Calculated properties

otherwise H-covered Si(001)-2×1, reaction SiHCl3(g) → SiHCl2* + Cl* (dissociative adsorption) at neighbouring atoms of two dimers in one row (bare Si and bare Si), 2.36 nm² cell
functional: transition-state theory on HSE06-D3(BJ)//r²SCAN+rVV10
remark: r2SCAN+rVV10 missed its lab check on barriers
log10 of the surface reaction rate constant in s⁻¹, starting from the adsorbed state, at 800 °C: 10.5
log10 of the surface reaction rate constant in s⁻¹, starting from the adsorbed state, at 1000 °C: 10.8

hydroxylated α-cristobalite SiO2(101) with 4.9 single silanols per nm², reaction O-H* + InMe3 → O-InMe2* + CH4 (first ligand exchange), 1.63 nm² cell
functional: transition-state theory on r²SCAN+rVV10
remark: this method missed its lab check on barriers
log10 of the surface reaction rate constant in s⁻¹, starting from the adsorbed state, at 300 °C: 8.0
log10 of the surface reaction rate constant in s⁻¹, starting from the adsorbed state, at 400 °C: 8.6